Calculations on AgNi in No. 166 with EAM (force field) (remark: without LO-TO splitting) yield a highest zone-center phonon of 225 cm-1.